r2SCAN run on monoclinic BiCuHf3 (space group C2/m, no. 12) finished: plasma energy ħω_p = 2.64 eV, rms electron group velocity at EF = 2.72 ×10⁵ m/s, ρλ = 20.5 ×10⁻¹⁶ Ω m², smallest intraband plasma frequency = 1.70 eV, maximum plasma frequency = 3.59 eV, best-axis ρλ = 11.4 ×10⁻¹⁶ Ω m²